| formula | symmetry | case | method | remark | result |
|---|---|---|---|---|---|
| InS (indium monosulfide) | P6_3mc, No. 186 | - | WC | doubtful | density of states at the Fermi level 0.349 states/eV per atom |
| NiSi (nickel monosilicide) | Pmmn, No. 59 | - | PBE | - | density of states at the Fermi level 0.271 states/eV per atom; mean carrier speed at the Fermi energy 5.913 10⁵ m/s |
| Ti2Se3Te | P3m1, No. 156 | on the lattice of Mo2Se3Te | r²SCAN+rVV10 | - | density of states at the Fermi level 0.555 states/eV per atom |
| AgInSe2 (silver indium selenide) | P3m1, No. 156 | - | r²SCAN | - | density of states at the Fermi level 0.183 states/eV per atom |
| PdPtGeSi | Pm | at 10 GPa | PBEsol | - | density of states at the Fermi level 0.244 states/eV per atom |
| rock-salt TiC | Fm-3m | - | PBE | - | density of states at the Fermi level 0.154 states/eV per atom |
| TaZn2 | Fd-3m, No. 227 | +1% uniaxial strain along [111] | PBE | - | density of states at the Fermi level 0.395 states/eV per atom; energy difference ΔE with respect to the unstrained lattice 0.932 meV per atom; uniaxial tensile stress (negative in compression) 2.266 GPa |
| TiTa | Cmmm, No. 65 | -2.4% uniaxial strain along [100], other dimensions held | revPBE | - | density of states at the Fermi level 1.766 states/eV per atom; mean carrier speed at the Fermi energy 3.600 10⁵ m/s; energy difference ΔE with respect to the unstrained lattice 6.116 meV per atom; uniaxial tensile stress (negative in compression) -4.625 GPa |